Computed values

Calculations on a Mo substitutional on Nb in Ca-Nb-Ru compound CaNb2Ru3 [P4/mmm, No. 123] (site fraction 1/8) with HSE06 yield a density of states N(E) averaged over approximately EF ± 0.4 eV of 0.475 states/eV per atom. With r2SCAN+D3(BJ), we obtain for a 2D form of MoSeTe [P63mc, No. 186] (1L nanosheet) (remark: doubtful) a CBM depth below vacuum of 3.54 eV.